DFT results

compound	system	theory	remark	result
near-interface Ga vacancy with 3 added H in an amorphous Al2O3/amorphous InGaZnO4 stack	0.4 Å into the amorphous InGaZnO4 from interface 1	hybrid DFT (HSE06)	one site in one model	net spin moment (charge state +1) 1 μB; largest Hirshfeld spin of one atom, on O (charge state +1) 0.55 μB
a free-standing (001) film of 6 cation layers cut from polar orthorhombic (Pca21) ZrO2	polar axis c, at -3% biaxial strain, with 1 × (OH⁻ added on the positive face and H⁺ added on the negative face) per 25 Å² cell	PBEsol on r²SCAN+rVV10 geometries	not checked against measurements	surface energy (mean of both faces, relative to the equally strained crystal and free H2O at 0 K) 1.15 J/m2; energy relative to the bulk monoclinic (P21/c) phase without strain and free H2O at 0 K 426.2 meV per cation; energy of the equally strained crystal that it was cut from relative to the bulk monoclinic (P21/c) phase without strain 126.6 meV per cation